Computed values

Vac_Mg^0 (site 2 of 3) in CaMg6VO8 (P4/mmm) (32-atom supercell) was studied in PBEsol, where its cell spin magnetic moment equals 4 μ_B and its maximum spin magnetic moment on a single atom equals 1.521 μ_B.

The (10-11) surface plane of Ni6Zn8Ga (R-3) (11.1 Å thick film) was studied in PET-OMat-S (machine-learned potential), where its surface energy equals 1.3 J m⁻².